Simulation summary

[VO(C4H4O6)(H2O)3]⁰(aq) (distorted octahedral, doublet, ligand bound by 1 alcohol O and 1 carboxyl O, protonated at alcohol O and carboxyl O; ligand, in any protonation state: L-tartrate) was studied in B3LYP-D4/C-PCM with no outer waters, where its V–O (ligand alcohol) bond distance equals 1.906 Å, its bond distance between the vanadium centre and the carboxyl O donor atom equals 1.970 Å, its V–O bond length for the oxo ligand equals 1.598 Å, its d_min(V–OH2) equals 2.112 Å and its longest V–water bond distance equals 2.331 Å.